At the LAK on r2SCAN geometries level, an O atom (bonded to 1 In, 1 Ga and 1 Zn; 3.04 Å from the defect) at an O vacancy holding two H (charge +2; as one H on metal and a hydroxyl; the missing O was bonded to 2 In and 1 Zn; nearest metals In at 2.1 Å, In at 2.1 Å, Zn at 2.6 Å, Zn at 3.6 Å and Zn at 3.6 Å) in low-density amorphous InGaZnO<sub>4</sub> (5.53 g/cm³) (remark: such values missed their lab check; a learned potential made the glass) shows a C_Q(¹⁷O) of 5.16 MHz.